DFT results

Q: What does DFT-HSE06 give for GaIn<sub>2</sub>P<sub>2</sub>Sb(100) surface in I-4m2, #119 (film thickness 8.4 Å)?
A: The electron affinity (EA) is 3.7 eV.

Q: What does PET-OMat-S (machine-learned potential) give for CoSnTi<sub>4</sub> in P4/mcc, #124?
A: The elastic tensor component C<sub>44</sub> is 56.16 GPa, the Poisson's ratio (Voigt–Reuss–Hill average) is 0.354, the polycrystalline longitudinal sound velocity is 5.110 km s⁻¹, the polycrystalline transverse sound velocity is 2.429 km s⁻¹ and the θ<sub>D</sub> from the mean sound velocity is 315.2 K.

Q: What does HSE12 give for Rb2KAs in P63/mmc?
A: The calculated widest band gap in the vicinity of the Fermi level is 0.675 eV and the calculated electronic gap between occupied and empty levels is 0.675 eV.

Q: What does DFT-HSE06 give for Au substituting for Co in CoPd3Si4 in Pm (1 in 4)?
A: The mean density of states in a window of roughly ±0.4 eV centred on E<sub>F</sub> is 0.217 states/eV per atom.

Task: estimate the DFT-HSE06 result for neutral Vac<sub>Se</sub> (site 2 of 3) in a sheet of MoSSe<sub>3</sub>W (supercell size: 36 atoms) (remark: doubtful).
Answer: electron affinity (EA) 4.3 eV

Task: estimate the rev-vdW-DF2 result for Rh<sub>8</sub>W(100) surface in I4/mmm, #139 (film thickness 8.1 Å).
Answer: calculated bandgap energy 0.0 eV

Q: What does DFT-PBEsol give for AuErRuSn in I-4m2, #119?
A: The mean density of states in a window of roughly ±0.4 eV centred on E<sub>F</sub> is 1.727 states/eV per atom, the spin polarization around the Fermi energy is -63.55 % and the largest single-site spin moment (m<sub>max</sub>) is 2.608 Bohr magnetons.

Q: What does DFT-r2SCAN give for the (100) surface of La2Sc2Ge2N in I4/mmm (8.7 Å film)?
A: The electron work function is 2.9 eV.

Task: estimate the DFT-r2SCAN result for Sn<sub>In</sub> (site 1 of 5) in As<sub>4</sub>GaIn<sub>5</sub>Sb<sub>2</sub> in Pmm2, #25 (substituted fraction x = 1/10).
Answer: unit cell dimension a 4.409 Å, b lattice parameter 4.402 Å, c 18.54 Å, mean distance between the dopant and its 4 nearest neighbours 2.691 Å and volumetric strain based on volume per atom 1.181 %

Task: estimate the mTASK result for a 2D sheet of ordered Zr<sub>0.25</sub>Ti<sub>0.75</sub>Te<sub>2</sub> in R-3m, #166 (1 monolayer) (remark: doubtful).
Answer: mean density of states in a window of roughly ±0.2 eV centred on E<sub>F</sub> 0.207 states/eV per atom

Task: estimate the r2SCAN+D3(BJ) result for PtS<sub>10</sub>Sn<sub>4</sub> in C2/m, #12.
Answer: volume per atom 22 Å³/atom

Task: estimate the TASK result for TiW<sub>2</sub>(101) surface in I4/mmm, #139 (film thickness 11.9 Å).
Answer: mean density of states in a window of roughly ±0.2 eV centred on E<sub>F</sub> 0.719 states/eV per atom

Q: What does DFT-PBEsol give for Ca<sub>2</sub>CoSn<sub>8</sub> in P4/mmm, #123?
A: The mean density of states in a window of roughly ±0.4 eV centred on E<sub>F</sub> is 0.448 states/eV per atom.

Task: estimate the PET-MAD-S 1.6+D3(BJ) (machine-learned potential) result for Po6Bi5AsSe3 in Cm.
Answer: ΔH<sub>f</sub> -0.2 eV atom⁻¹

Q: What does MACE-MPA-0 (machine-learned potential) give for double perovskite La<sub>2</sub>MgO<sub>6</sub>Zr?
A: The volume per atom is 14 Å³/atom.

Task: estimate the r2SCAN-L result for BCoNi(010) surface in Fdd2, #43 (film thickness 9.2 Å).
Answer: electron work function 5.2 eV

Q: What does PET-OMAD-S (machine-learned potential) give for a neutral Bi vacancy (4-fold site) in SrMg5Bi4 in P-3m1 (40-atom cell, from the pure elements)?
A: The energy of formation is 2.4 eV.

Task: estimate the DFT-PBEsol result for a (100) film of AgBS2 (about 13 Å thick (on the ordered crystal's own axes)).
Answer: electron affinity (EA) 4.3 eV

Task: estimate the DFT-PBEsol result for CuRh<sub>2</sub>Zr in P4/mmm, #123.
Answer: mean density of states in a window of roughly ±0.4 eV centred on E<sub>F</sub> 0.816 states/eV per atom

Q: What does DFT-HSE06 give for GaMgSr in Pnma, #62?
A: The calculated bandgap energy is 0.0 eV.

Q: What does DFT-r2SCAN give for neutral Vac<sub>Rh</sub> in Bi<sub>2</sub>Rh<sub>3</sub>S<sub>2</sub> in R-3m, #166 (supercell size: 28 atoms)?
A: The mean density of states in a window of roughly ±0.4 eV centred on E<sub>F</sub> is 0.473 states/eV per atom.

Task: estimate the vdW-DF-C09 result for the (100) surface of PtPd3Ag2 in P21/m (7.9 Å film).
Answer: mean density of states in a window of roughly ±0.2 eV centred on E<sub>F</sub> 1.139 states/eV per atom

Task: estimate the DFT-r2SCAN result for S<sub>2</sub>Zr<sub>5</sub>(001) surface in C2/c, #15 (film thickness 9.6 Å).
Answer: surface energy per unit area 1.7 J/m^2

Task: estimate the DFT-HSE06 result for neutral Sc<sub>Ca</sub> in Al<sub>2</sub>Au<sub>4</sub>CaSc in R-3m, #166 (32-site supercell, all Δμ = 0 relative to the elemental phases) (remark: doubtful: it includes the strain energy of another functional's geometry).
Answer: energy of formation -0.3 eV